Simulation summary

a-InGaZnO4, O atom (bonded to 1 In, 1 Ga and 1 Zn; 3.55 Å from the defect) at an O vacancy holding two H (charge +2; as one H on metal and a hydroxyl; the missing O was bonded to 2 In and 1 Ga; nearest metals Ga at 1.8 Å, In at 2.1 Å, In at 3.0 Å, Ga at 3.7 Å and Ga at 3.7 Å); DFT-r2SCAN (remark: not checked against measurements; a learned potential made the glass; without the cell's charged background, about 0.2 eV higher per unit of positive charge; with the core hole its sign may differ); initial-state O 1s binding-energy shift (relative to its element's mean in the defect-free film): -0.23 eV; initial-state O 1s binding-energy shift (relative to the same atom without the defect): 0.01 eV